Computed values

geikielite (MgTiO3) (space group R-3), Lu substituting for Mg, 1 in 8 / PBEsol+DMFT (remark: doubtful: differences from other cells or methods may come from unequal k-meshes, smearings or other settings) / largest lasting magnetic moment of any d shell in the paramagnetic regime: 0.804 μB / maximum equal-time d-shell moment: 1.370 μB
Ag-Cu-Ga compound AgCu<sub>2</sub>Ga<sub>2</sub> (space group No. 127), Zn<sub>Cu</sub> center, 1 in 12 / r2SCAN+SOC / average DOS within approximately ±0.4 eV of the Fermi level: 0.205 states/eV per atom
Ti4V2C3N3 (space group P3m1), neutral C-on-N antisite (site 2 of 3), 48-atom cell, from the pure elements / GGA-PBEsol (remark: doubtful: the cell may not be fully relaxed) / ΔE<sub>f</sub>: 1.86 eV
1T-HfSe2 (space group P-3m1), Sb substituting for Hf, 1 in 9 / r2SCAN+D3(BJ) / ΔE<sub>sub</sub>: 4.48 eV
wurtzite GeSi / GFN1-xTB (tight binding) / atomic volume: 23.2 Å³ per atom
VPd3 (space group Pm-3m), Be substituting for Pd, 1 in 24 / r²SCAN (remark: doubtful) / ΔE<sub>sub</sub>: -0.01 eV
InAl4P4As (space group R3m) / r²SCAN / atomic volume: 22.0 Å³ per atom
HfZrS4 (space group C2/m), sheet, 2 layers / HSE06+D3 / E<sub>vac</sub> − E<sub>VBM</sub>: 7.02 eV
SrOs2O6 (space group P-31m) / GGA-PBEsol / K<sub>0</sub>: 100 GPa
MnFeCoPd (space group P4mm) / BLYP / average DOS within approximately ±0.2 eV of the Fermi level: 1.281 states/eV per atom / average electron speed at the Fermi level: 2.068 10⁵ m/s / electron spin polarization in an energy window around E<sub>F</sub>: 26.91 % / maximum site-projected spin moment: 2.735 μB
α-OsP4 (space group P21/c) / HSE / calculated electronic band gap: 1.31 eV [lab value: band gap 0.4 eV (r, CdP4 type, powder, 300 to 500 K, thermal gap, twice the resistivity activation energy, resistivity vs temperature)]
BO<sub>3</sub>Sb (space group No. 2), two-dimensional (2D) nanosheet, 1 layer / rVV10 / EA: 2.66 eV
gold antimonide Au<sub>5</sub>Sb<sub>3</sub> (space group No. 25), neutral V<sub>Sb</sub> center (site 1 of 3), 32-atom cell, Au-rich / r²SCAN (remark: doubtful: it includes the strain energy of another functional's geometry) / ΔE<sub>f</sub>: 0.20 eV
alpha-B<sub>3</sub>NdO<sub>6</sub> / HSE / magnetic moment per atom: 0.30 μB/atom
Fe-Au compound FeAu<sub>4</sub>, (101)-oriented slab, about 8 Å thick ({551} on the underlying cubic axes) / HSE / calculated electronic band gap: 0.00 eV
hexagonal BMg<sub>3</sub>N<sub>3</sub>, Ga<sub>B</sub> center, 1 in 8 / HSE / a: 3.531 Å / c-axis length: 16.29 Å / average nearest-neighbor distance at the 2-coordinate dopant site: 1.729 Å / volumetric strain based on volume per atom: 1.543 %
SnSi6Ge5 (space group P1) / MACE-MPA-0 (machine-learned potential) / formation energy: 0.23 eV atom⁻¹
AsBa<sub>4</sub>Se<sub>2</sub> (space group No. 63) / MACE-MPA-0 (machine-learned potential) / atomic volume: 39.7 Å³ per atom
Sc3ZnGa3Ge2 (space group P-62m) / GGA-PBEsol / second-order elastic constant C<sub>33</sub>: 158.8 GPa / second-order elastic constant C<sub>44</sub>: 49.66 GPa / Hill-averaged Poisson ratio: 0.285 / longitudinal wave speed c<sub>L</sub> in a polycrystal: 5.063 km s⁻¹ / transverse wave speed c<sub>T</sub> in a polycrystalline solid: 2.774 km s⁻¹ / Debye temperature (elastic): 356.8 K
rock-salt PbSe (space group Fm-3m), Hf substituting for Pb, 1 in 16 / GGA-PBEsol (remark: doubtful) / ΔE<sub>sub</sub>: -0.55 eV
CdS<sub>2</sub>Te<sub>3</sub>Zn<sub>4</sub> (space group No. 8), (0 1 0) surface plane, 8.3 Å film / r2SCAN+D3(BJ)-ATM / surface energy per unit area: 0.43 J/m2
Pt7Ni4 (space group P-1), (100) surface, 9.1 Å film / BEEF-vdW (remark: doubtful: it includes the strain energy of another functional's geometry) / surface energy per unit area: 1.80 J/m2
iron nickel antimonide FeNiSb<sub>6</sub> (space group No. 12), neutral V<sub>Sb</sub> center (site 3 of 4), 32-atom cell, from the pure elements / PET-OMAD-S (machine-learned potential) / ΔE<sub>f</sub>: 2.47 eV
NaAlH4 (space group I41/a), (101) surface, 9.0 Å film / HISS (remark: doubtful: it includes the strain energy of another functional's geometry) / surface energy per unit area: 0.22 J/m2